Calculated properties

Within hybrid DFT (HSE06), the point defect Rh_Si in beta-N₄Si₃ (space group P6₃/m) (total magnetization (μB): 1 for q = -2, 0 for q = -3, metastable minimum for q = -2) (remark: one charge is never the lowest (negative U); the spin is unsure; a lower electronic state was found; the carrier changes its orbital on the way; one vibration describes it poorly; such barriers missed their lab check, and real ones can be far lower) is found to have a classical barrier for electron capture at charge state -2 (configuration-coordinate diagram) of 0.00 eV, a ΔE_b for e⁻ capture (Marcus), initial charge state -2 of 0.01 eV and a Marcus barrier for hole capture in charge state -3 of 1.42 eV.

Au on Hf's site in monoclinic HfO2 (space group P21/c) (net spin 0 μB at charge +1 and 1 μB at charge 0, in a metastable form at charge 0) was studied in DD-r2SCAN (remark: one charge is never the lowest (negative U); the host also self-traps holes; such barriers missed their lab check, and real ones can be far lower), where its classical barrier for hole capture at charge state 0 (configuration-coordinate diagram) equals 0.12 eV and its Marcus barrier for hole capture in charge state 0 equals 0.09 eV.